First-principles data

formula	system	theory	remark	result
gaseous ReI3	name: rhenium triiodide	B2GP-PLYP-D3(BJ)//ωB97X-D3(BJ)	not checked against measurements; probably a little low, as the bonds to iodine come out too short	EA_vert 2.26 eV; anion vertical electron detachment energy (VEDE) 3.01 eV
gaseous MoF4Cl2	name: dichlorotetrafluoromolybdenum	CCSD(T)//ωB97X-D3(BJ)	not checked against measurements; a large triples correction	EA_vert 4.21 eV; adiabatic electron affinity 4.59 eV; anion vertical electron detachment energy (VEDE) 4.79 eV
gaseous TaH2	name: tantalum dihydride	B2GP-PLYP-D3(BJ)//ωB97X-D3(BJ)	not checked against measurements; a ground state's spin is unsure; spin-contaminated; not a one-electron transition, so may not be a spectrum's first strong band	EA_vert 0.74 eV; anion vertical electron detachment energy (VEDE) 0.84 eV
gaseous HfI	name: hafnium monoiodide	B2GP-PLYP-D3(BJ)//ωB97X-D3(BJ)	not checked against measurements; spin-contaminated; probably a little low, as the bonds to iodine come out too short	EA_vert 0.66 eV; anion vertical electron detachment energy (VEDE) 0.86 eV
gaseous RuF	name: ruthenium monofluoride	CCSD(T)//ωB97X-D3(BJ)	not checked against measurements; includes a large, rough spin-orbit shift; not a one-electron transition, so may not be a spectrum's first strong band	EA_vert 1.52 eV; anion vertical electron detachment energy (VEDE) 1.62 eV
gaseous CoH(CO)3	name: tricarbonylhydridocobalt	r2SCAN-D4//ωB97X-D3(BJ)	not checked against measurements	EA_vert 1.31 eV
gaseous Nb(NtBu)F	name: (tert-butylimido)fluoroniobium	ωB97M-V//ωB97X-D3(BJ)	not checked against measurements; spin-contaminated	EA_vert 0.99 eV
gaseous SiCl2	name: silicon dichloride	CCSD(T)//ωB97X-D3(BJ)	not checked against measurements	EA_vert 0.89 eV; anion vertical electron detachment energy (VEDE) 1.40 eV
gaseous W(CO)4(N2)	name: tetracarbonyl(dinitrogen)tungsten	ωB97M-V//ωB97X-D3(BJ)	not checked against measurements	EA_vert 1.68 eV; adiabatic electron affinity 1.87 eV; anion vertical electron detachment energy (VEDE) 2.04 eV
gaseous RhOBr	name: bromooxorhodium	ωB97M-V//ωB97X-D3(BJ)	not checked against measurements	EA_vert 2.47 eV; adiabatic electron affinity 3.06 eV; anion vertical electron detachment energy (VEDE) 3.28 eV
gaseous GaH2I	name: dihydridoiodogallium	ωB97M-V//ωB97X-D3(BJ)	not checked against measurements; probably a little low, as the bonds to iodine come out too short	EA_vert 0.35 eV; anion vertical electron detachment energy (VEDE) 1.85 eV
gaseous ScI2	name: scandium diiodide	B2GP-PLYP-D3(BJ)//ωB97X-D3(BJ)	not checked against measurements; not a one-electron transition, so may not be a spectrum's first strong band; probably a little low, as the bonds to iodine come out too short	EA_vert 1.62 eV; anion vertical electron detachment energy (VEDE) 1.62 eV
gaseous Co(tBu-dad)	name: (1,4-di-tert-butyl-1,4-diazabutadiene)cobalt	r2SCAN-D4//ωB97X-D3(BJ)	not checked against measurements; a ground state's spin is unsure; not a one-electron transition, so may not be a spectrum's first strong band	EA_vert 0.77 eV
gaseous FeBr(CO)4	name: bromotetracarbonyliron	r2SCAN-D4//ωB97X-D3(BJ)	not checked against measurements; the double hybrid and the other functionals disagree	EA_vert 2.05 eV; adiabatic electron affinity 2.88 eV; anion vertical electron detachment energy (VEDE) 3.54 eV
gaseous SbI3	name: antimony triiodide	B2GP-PLYP-D3(BJ)//ωB97X-D3(BJ)	not checked against measurements; probably a little low, as the bonds to iodine come out too short	EA_vert 0.97 eV; anion vertical electron detachment energy (VEDE) 3.42 eV
gaseous MnO2Cl	name: chlorodioxomanganese	PBE0-D3(BJ)//ωB97X-D3(BJ)	not checked against measurements; a ground state's spin is unsure	EA_vert 2.90 eV; anion vertical electron detachment energy (VEDE) 3.75 eV
gaseous TiMe2	name: dimethyltitanium	ωB97M-V//ωB97X-D3(BJ)	not checked against measurements; spin-contaminated	EA_vert 0.45 eV; adiabatic electron affinity 0.52 eV; anion vertical electron detachment energy (VEDE) 0.51 eV
gaseous ScF	name: scandium monofluoride	ωB97M-V//ωB97X-D3(BJ)	not checked against measurements; spin-contaminated	EA_vert 0.72 eV; adiabatic electron affinity 0.81 eV; anion vertical electron detachment energy (VEDE) 0.92 eV
gaseous PdBr	name: palladium monobromide	B2GP-PLYP-D3(BJ)//ωB97X-D3(BJ)	not checked against measurements	EA_vert 2.25 eV; adiabatic electron affinity 2.26 eV; anion vertical electron detachment energy (VEDE) 2.28 eV
gaseous CrI3	name: chromium triiodide	B2GP-PLYP-D3(BJ)//ωB97X-D3(BJ)	not checked against measurements; spin-contaminated; probably a little low, as the bonds to iodine come out too short	EA_vert 3.30 eV
gaseous CoOF	name: fluorooxocobalt	ωB97M-V//ωB97X-D3(BJ)	not checked against measurements	EA_vert 2.74 eV; adiabatic electron affinity 2.78 eV; anion vertical electron detachment energy (VEDE) 2.86 eV
gaseous RuO2I2	name: diiododioxoruthenium	B2GP-PLYP-D3(BJ)//ωB97X-D3(BJ)	not checked against measurements; probably a little low, as the bonds to iodine come out too short	EA_vert 2.24 eV; anion vertical electron detachment energy (VEDE) 2.63 eV
gaseous MnOF2	name: difluorooxomanganese	ωB97M-V//ωB97X-D3(BJ)	not checked against measurements; the double hybrid and the other functionals disagree	EA_vert 2.18 eV
gaseous TaCl4I	name: tetrachloroiodotantalum	r2SCAN-D4//ωB97X-D3(BJ)	not checked against measurements; probably a little low, as the bonds to iodine come out too short	EA_vert 2.20 eV; anion vertical electron detachment energy (VEDE) 2.70 eV